Calculated properties

| Formula | Space group | Case | Theory | Remark | Result |
|---|---|---|---|---|---|
| orthorhombic IrZrAs | Imm2 | neutral Zr vacancy (16-fold site), 24-atom supercell, referenced to the pure elements | vdW-DF-cx | doubtful: it includes the strain energy of another functional's geometry | ΔEf 4.4 eV |
| tetragonal Pd3Ta2 (1 1 0) | I4/mmm | 4.0 Å thick film | HSEsol | - | computed band gap Eg 0.0 eV |